Calculated properties

Compound, Symmetry, Theory, Formation energy [eV per atom]
Hg5Pb, #59, DFT (PBEsol), 0.00